First-principles data

Task: estimate the PBEsol+DMFT result for orthorhombic Cr2VHfN2 [Amm2] (at the lattice parameters of HfVMo2N2).
Answer: theoretical band-gap energy 0.0 eV